## Mn3Fe4 (space group R3m), Cr substituting for Fe (site 3 of 4), 25% Cr
r2SCAN+rVV10 results
remark: not the ground state; doubtful
density of states within about 0.4 eV of the Fermi level: 0.934 states/eV per atom
spin polarisation near the Fermi level: -42.03 %
net spin moment of the cell: 15.68 μB
largest spin moment on one atom: 3.528 μB